Simulation summary

CoGeF6 [R-3] was studied in r2SCAN+U, where its hole mass (in the ab plane) equals 28 m_e.
Within r²SCAN, Tl3AgSe2O8 [P-3m1] is found to have a hole mass (in the ab plane) of 9.9 m_e and a hole mass (along c) of 4.5 m_e.
CrInTl2Cl6 [R-3] was studied in r2SCAN+U+rVV10, where its hole mass (in the ab plane) equals 1.1 m_e and its hole mass (along c) equals 1.3 m_e.
Within r2SCAN+rVV10, In2BaSb4 [Pnma] is found to have a hole mass (along a) of 0.25 m_e, a hole mass (along b) of 0.29 m_e and a hole mass (along c) of 0.46 m_e.
Within r2SCAN+rVV10, SrHAt [P4/nmm] is found to have a hole mass (in the ab plane) of 1.4 m_e and a hole mass (along c) of 0.29 m_e.
KVOF4 [P21/c] was studied in r²SCAN, where its hole mass (at 2° from c) equals 6.2 m_e, its hole mass (along b) equals 14 m_e and its hole mass (at 2° from the normal to the bc plane) equals 31 m_e.
KSnF5 [C2/c] was studied in r²SCAN, where its hole mass (at 11° from the normal to the bc plane) equals 22 m_e and its hole mass (along b) equals 38 m_e.
Within r²SCAN, NaBiB2O5 [C2] is found to have a hole mass (at 14° from c) of 3.1 m_e, a hole mass (along b) of 5.6 m_e and a hole mass (at 14° from the normal to the bc plane) of 6.0 m_e.
Hf2MnTl2S6 [C2/m] was studied in r²SCAN, where its hole mass (at 6° from [101]) equals 1.4 m_e, its hole mass (along b) equals 3.6 m_e and its hole mass (at 7° from [10−1]) equals 4.6 m_e.
C6H12CaN4O9S2 [P-1] was studied in r2SCAN+rVV10, where its hole mass (at 32° from a) equals 16 m_e and its hole mass (at 11° from [10−1]) equals 20 m_e.
Within r2SCAN+rVV10, Bi3CsSe5 [Pnma] is found to have a hole mass (along b) of 1.4 m_e, a hole mass (along c) of 1.9 m_e and a hole mass (along a) of 5.2 m_e.
BeLi2GeO4 [I-4] was studied in r²SCAN, where its hole mass (in the ab plane) equals 2.7 m_e and its hole mass (along c) equals 2.2 m_e.